We ran PBEsol on Mn substituting for Ti in Ruddlesden–Popper Sr3Ti2O7 (space group I4/mmm) (1 in 8) and found that its net spin moment of the cell is 3 μB and its largest spin moment on one atom is 2.432 μB.
When Y substituting for Ca in rutile-type CaCl$_{2}$ (1 in every 8 substituted) is calculated with PBEsol, the net spin moment of the cell is 1 μB and the largest spin moment on one atom is 0.402 μB.
When a neutral missing Sb atom (site 4 of 5) in Al$_{7}$As$_{2}$Sb$_{5}$ (space group P1, triclinic) (42 atoms/cell) is calculated with HSEsol (remark: doubtful), the net spin moment of the cell is 0.500 μB and the largest spin moment on one atom is 0.063 μB.
When a neutral Tl-on-Sm antisite defect in SmTlS$_{2}$ (space group R$\bar{3}$m, rhombohedral) (28 atoms/cell) is calculated with r2SCAN, the net spin moment of the cell is 30.22 μB and the largest spin moment on one atom is 5.004 μB.
We ran PBEsol on Er substituting for Lu in fergusonite LuNbO4 (space group C2/c) (1 in 4) and found that its net spin moment of the cell is 3 μB and its largest spin moment on one atom is 2.880 μB.
We ran PBEsol on vanadium substituting for Ta (next to 12 Mn, 3 Ta and 1 Ti) in TiTa$_{3}$Mn$_{8}$ (space group P3m1, trigonal) (1 in every 9 substituted) (remark: doubtful) and found that its net spin moment of the cell is 0.000 μB.
When a neutral Zr vacancy (site 1 of 2) in Zr2TiMnS6 (space group R3) (30-atom cell) is calculated with HSE06 (remark: doubtful), the net spin moment of the cell is 13 μB and the largest spin moment on one atom is 4.359 μB.
We ran r2SCAN+D3(BJ) on Bi substituting for Te in Ag$_{2}$HgGeS$_{3}$Te (space group Cm, monoclinic) (1 in every 4 substituted) and found that its net spin moment of the cell is 1 μB and its largest spin moment on one atom is 0.278 μB.